Calculated properties

With PBEsol+SOC, we obtain for CoNi2Ga (P4/mmm) (uniaxial ε_[001] = -3%, ε_⊥ = 0) a DOS near E_F (about ±0.2 eV) of 1.220 states/eV per atom, a maximum site-projected spin moment of 1.311 μ_B and a maximum on-site orbital magnetic moment (absolute value) of 0.101 μ_B.
Calculations on Sr2Au (Pnnm) with AM05 yield a DOS near E_F (about ±0.2 eV) of 0.596 states/eV per atom.
Calculations on NbPdGa (P63/mmc) with DFT-PBEsol yield a DOS near E_F (about ±0.2 eV) of 0.586 states/eV per atom, a G_Hill of 69.20 GPa, a VRH-averaged elastic modulus E of 184.6 GPa, a second-order elastic constant C11 of 317.9 GPa, a second-order elastic constant C12 of 141.7 GPa and a second-order elastic constant C13 of 122.2 GPa.
With DFT (LDA), we obtain for Y2InSn (Amm2) a DOS near E_F (about ±0.2 eV) of 0.736 states/eV per atom and an avg. Fermi velocity v_F of 3.537 10⁵ m/s.